Computed values

ZrTiMoCu (#216) / rev-vdW-DF2 (remark: doubtful: it includes the strain energy of another functional's geometry) / formation enthalpy -0.10 eV/atom
SrCaAuBi (#216) / DFT-r2SCAN / formation enthalpy -0.95 eV/atom
D022-Mn3Ga (#139) / MACE-MPA-0 (machine-learned potential) / formation enthalpy -0.06 eV/atom
Sc2InAlN4 (#6) / MACE-MPA-0 (machine-learned potential) / formation enthalpy -1.18 eV/atom
Y4Te3Se2S2 (#5) / r2SCAN+D3(BJ)-ATM (remark: doubtful: it includes the strain energy of another functional's geometry) / formation enthalpy -1.94 eV/atom
Ca2Rh3Cu2B4 (#69) / DFT-PBEsol / formation enthalpy -0.27 eV/atom
In4Ga2P3Bi3 (#25) / DFT-r2SCAN / formation enthalpy -0.15 eV/atom
AlInF4 (#15) / DFT-PBEsol / formation enthalpy -2.91 eV/atom
CdZnSSe (P-4m2) / PET-OMat-S (machine-learned potential) / formation enthalpy -0.68 eV/atom
K6OSI2 (#225) / DFT-r2SCAN / formation enthalpy -1.45 eV/atom
TiCrIr6 (#123) / DFT-HSE06 / formation enthalpy -0.49 eV/atom
Hf4PbGeAs6 (I-42m) / MACE-MPA-0 (machine-learned potential) / formation enthalpy -0.60 eV/atom
Hf4Te3Se (#5) / DFT-PBEsol / formation enthalpy -0.82 eV/atom
Y3Co2Ga (#123) / DFT-HSE06 / formation enthalpy -0.50 eV/atom
Pb2SnSTe2 (#164) / DFT-r2SCAN / formation enthalpy -0.46 eV/atom
InSiO3 (P-31m) / MACE-MPA-0 (machine-learned potential) / formation enthalpy -2.04 eV/atom